DFT results

Q: What does PBEsol give for AgCuGa2Se4 [I-4] (+2% biaxial strain in the (001) plane)?
A: The strain normal to the (001) plane is -2.726 %.

Q: What does r²SCAN give for Ca2CoAg [P4/mmm]?
A: The density of states within about 0.2 eV of the Fermi level is 0.733 states/eV per atom, the mean Fermi velocity is 2.674 10⁵ m/s, the spin polarisation near the Fermi level is -63.63 % and the largest spin moment on one atom is 1.486 μB.